| Compound | Case | Method | Remark | Arrhenius activation energy Ea with the adsorbed state as initial state, T = 250 °C [eV] | log10 of the first-order rate constant for reaction of the adsorbed species, in s⁻¹, at 250 °C | log10 of the reverse rate constant in s⁻¹ at 250 °C | Ea,des of the gaseous product at 250 °C (Arrhenius) [eV] | log10(k_des/s⁻¹) of the gaseous product at 250 °C | log10 of the reactive uptake coefficient at 250 °C |
|---|---|---|---|---|---|---|---|---|---|
| methyl-terminated amorphous SiO2 with residual OH (2.8 Si-CH3 and 1.4 OH per nm²), a model of SiOCH | reaction O-H* + Ru(EtCp)2 → O-Ru(EtCp)* + EtCpH (Ru(EtCp)2 = bis(ethylcyclopentadienyl)ruthenium) at a full inhibitor layer of butyl(dimethylamino)dimethylsilane (bound by SiMe2(nBu)(NMe2) + H* → SiC6H15* + C2H7N; 0.7 per nm²), cell footprint 1.45 nm², gas pressure set to 10 Pa | transition-state theory on ωB97M-V//r2SCAN+rVV10 | not checked against measurements; one patch of a glass that a learned potential made; the slab may have a lower form; with estimated vibrations | 2.86 | -14.3 | 6.1 | 1.42 | 5.6 | -26.7 |